First-principles data

crystal & space group & case & functional & remark & configurational energy (P-4m2 ordering taken as zero) [meV atom⁻¹] \\
\hline
ordered Al0.5Ga0.5As & Ima2, No. 46 & - & GFN1-xTB (tight binding) & - & 2.502 \\
CuPt-ordered In0.5Al0.5P & - & - & r2SCAN+D3(BJ) & - & 15.44 \\
ordered AlP0.5Sb0.5 & F-43m, No. 216 & - & DFT-PBE & - & 15.27 \\
ordered AlAs0.5Sb0.5 & P-4m2, No. 115 & P222 ordering & MACE-MPA-0 (machine-learned potential) & - & -0.002 \\
GaBP2 & I2_12_12_1, No. 24 & - & PBE+D3(BJ) & doubtful: it includes the strain energy of another functional's geometry & -52.53 \\
ordered AlP0.5As0.5 & F-43m, No. 216 & - & DFT-r2SCAN & doubtful: it includes the strain energy of another functional's geometry & 1.601 \\
TiSi3O8 & I-42d, No. 122 & I-4 ordering & DFT-HSE06 & doubtful: it includes the strain energy of another functional's geometry & -13.58 \\
ordered ZnS0.5Se0.5 & Ima2, No. 46 & - & Stillinger-Weber (force field) & - & 1.190 \\